Computed values

Compound & Case & Method & Remark & Result \\
\hline
(0001) face of AlN with three quarters of its outermost aluminum atoms bound to NH2 and the remainder to NH3 & C atom (in CO2; bonded to 2 O, and to N of the surface) of reacted CO2 (turned into CH2NO2 (with NH2 from the slab, on Al)), adsorbed at a surface density of 1.00 × 10¹⁴ per cm² & r2SCAN+rVV10 & the slab has an unscreened polarization field; other products may be lower & C-O bond length (min) 1.23 Å; longest C–O bond 1.32 Å; length of the C-N bond to the substrate 1.36 Å; Δz above the uppermost heavy atom of the adsorbate-free surface 1.2 Å \\
bare (-111) surface of monoclinic ZrO2 & C atom (in C2F3O2; bonded to 2 O and C) of reacted CF3COOH (split into C2F3O2 (on Zr) and H (on O)), adsorbed at a surface density of 0.75 × 10¹⁴ per cm² & r2SCAN+rVV10 & other products may be lower & C-O bond length (min) 1.24 Å; longest C–O bond 1.26 Å; C-C bond distance 1.55 Å; Δz above the uppermost heavy atom of the adsorbate-free surface 1.3 Å \\